DFT results

1. Cu (copper) (Fm-3m, #225), adsorbed H* on the (111) facet, unreconstructed, with the B step (close-packed, with a triangular microfacet), on the vicinal (332) surface with terraces 11.7 Å wide, one H per 7.6 Å of step, with H in the terrace's middle, in an hcp hollow, bonded to 3 Cu of the terrace: DFT-PBEsol (remark: converged only to about 0.04 eV) change in the work function from the clean surface's 0.03 eV
2. Ru (ruthenium metal) (P6_3/mmc, #194), In impurity on the (0001) surface, unreconstructed, with the B step (close-packed, with a triangular microfacet), on the vicinal (01-19) surface with terraces 10.5 Å wide on average, between A and B steps in turn, one In per 8.1 Å of step, with In in place of a step-edge Ru atom: DFT-PBEsol (remark: converged only to about 0.04 eV) change in the work function from the clean surface's -0.07 eV